Computed values

Calculations on one Pd atom on free-standing monolayer 1T-PtSe2 with one Pt vacancy (at the transition state for passing through) with r2SCAN+rVV10 (remark: the highest hop lies on one face, not in the crossing) yield a height above the sheet's mid-plane of 2.68 Å, a Bader charge of Pd of 0.11 e, a Hirshfeld moment of Pd of 0.00 μB, a net spin moment of 0 μB, a shortest Pd-Se distance of 2.42 Å and a deformation energy of the sheet of 0.17 eV.
With r2SCAN+rVV10, we obtain for single Ru atom on free-standing monolayer 1H-MoTe2 with one Te of the top layer substituted by O (in its most strongly bound position) a height above the sheet's mid-plane of -0.01 Å, a Bader charge of Ru of -0.05 e, a Hirshfeld moment of Ru of 0.00 μB, a net spin moment of 0 μB, a shortest Ru-O distance of 2.26 Å and a shortest Ru-Mo distance of 2.39 Å.
With r2SCAN+rVV10, we obtain for a single W atom on a free-standing 1H-MoS2 sheet one layer thick, with one S vacancy on its upper face, stretched 4% biaxially (relaxed adsorption geometry, approach from above) (remark: this method missed its lab check) a height above the sheet's mid-plane of 1.03 Å.
Calculations on Pt/1T-TiS2 monolayer with one upper-face S monovacancy (one Pt atom, no substrate) (relaxed adsorption geometry, approach from above) with r2SCAN+rVV10 (remark: this method missed its lab check) yield a height above the sheet's mid-plane of 1.50 Å.
Calculations on one Cu atom on free-standing monolayer 1H-WS2 with two neighbouring S vacancies in the upper face (where it lands from below) with r2SCAN+rVV10 (remark: this method missed its lab check) yield a height above the sheet's mid-plane of -2.72 Å.
With r2SCAN+rVV10, we obtain for single Pt atom on freestanding 1H-WSe2 monolayer with one Se vacancy in the top Se layer (relaxed adsorption geometry, approach from above) (remark: this method missed its lab check) a height above the sheet's mid-plane of 1.74 Å.
Calculations on In/1T-SnS2 monolayer with one upper-face S monovacancy (one In atom, no substrate) (relaxed adsorption geometry, approach from above) with r2SCAN+rVV10 (remark: this method missed its lab check) yield a height above the sheet's mid-plane of 2.96 Å.
Calculations on single Ni atom on free-standing monolayer 1H-MoSe2 with one Se of the top layer substituted by O (adatom binding site reached from the lower side) with r2SCAN+rVV10 (remark: this method missed its lab check) yield a height above the sheet's mid-plane of -2.59 Å.
Calculations on a single In atom on a free-standing 1H-MoS2 sheet one layer thick, with one S vacancy on its upper face, stretched 4% biaxially (at the transition state for crossing the sheet) with r2SCAN+rVV10 yield a height above the sheet's mid-plane of -2.24 Å, a Bader charge of In of 0.77 e, a Hirshfeld moment of In of 0.15 μB, a net spin moment of 1 μB, a shortest In-S distance of 2.41 Å and a shortest In-Mo distance of 2.69 Å.
With r2SCAN+rVV10, we obtain for Nb/1T-HfSe2 monolayer with one upper-face Se monovacancy (one Nb atom, no substrate) (adatom binding site reached from the lower side) (remark: this method missed its lab check) a height above the sheet's mid-plane of -2.04 Å.
With r2SCAN+rVV10, we obtain for one Pd atom on free-standing monolayer 1H-MoS2 with one S vacancy in the upper face, at 2% biaxial tension (at the transition state for passing through) a height above the sheet's mid-plane of -1.22 Å, a Bader charge of Pd of -0.05 e, a Hirshfeld moment of Pd of 0.07 μB, a net spin moment of 0 μB, a shortest Pd-S distance of 2.22 Å and a shortest Pd-Mo distance of 2.43 Å.
With r2SCAN+rVV10, we obtain for single Rh atom on freestanding 1H-MoS2 monolayer with one S vacancy in the top S layer (adatom binding site reached from the lower side) (remark: this method missed its lab check) a height above the sheet's mid-plane of -2.72 Å.
Calculations on one Ca atom on free-standing monolayer 1H-MoSe2 with one Se vacancy in the upper face (at the transition state for passing through) with r2SCAN+rVV10 yield a height above the sheet's mid-plane of -1.14 Å, a Bader charge of Ca of 1.29 e, a Hirshfeld moment of Ca of 0.00 μB, a net spin moment of 0 μB, a shortest Ca-Se distance of 2.51 Å and a shortest Ca-Mo distance of 2.75 Å.
With r2SCAN+rVV10, we obtain for isolated Al atom on free-standing monolayer octahedral (1T) PtSe2 with one Pt site vacant (adatom binding site reached from the lower side) (remark: this method missed its lab check) a height above the sheet's mid-plane of -0.55 Å.
Calculations on single W atom on freestanding monolayer 1H-MoSe2 with one Mo and three adjacent Se atoms removed from the upper face (at the transition state for crossing the sheet) with r2SCAN+rVV10 yield a height above the sheet's mid-plane of -1.25 Å, a Bader charge of W of 0.81 e, a Hirshfeld moment of W of 0.67 μB, a net spin moment of 2 μB, a shortest W-Se distance of 2.38 Å and a shortest W-Mo distance of 2.52 Å.
With r2SCAN+rVV10, we obtain for single V atom on free-standing ML 1H-MoS2 with an in-plane S divacancy, both vacancies in the top face at adjacent sites (relaxed adsorption geometry, approach from above) (remark: this method missed its lab check) a height above the sheet's mid-plane of 1.88 Å.